Calculated properties

At the r2SCAN level, Ta2NbAl5 (I4/mmm) shows a bulk modulus of 149 GPa.